PtNiGeSi (Pmn21), (100) surface, 5.4 Å film
functional: WC
remark: doubtful: it includes the strain energy of another functional's geometry
specific surface energy: 1.8 J m⁻²

orthorhombic ZrGa<sub>2</sub>(010) surface (Cmmm), 19.5 Å film
functional: GGA-PBE
specific surface energy: 1.2 J m⁻²

monoclinic ordered Sc<sub>0.6</sub>Al<sub>0.4</sub>N(100) surface (C2/m), 17.6 Å film
functional: r²SCAN
specific surface energy: 3.1 J m⁻²

w-BN(11-20) surface (P6<sub>3</sub>mc), 7.6 Å film
functional: PET-OMAD-S (machine-learned potential)
specific surface energy: 2.5 J m⁻²